* Cs4Au2SbP (space group Amm2, No. 38): r2SCAN ε(0) 13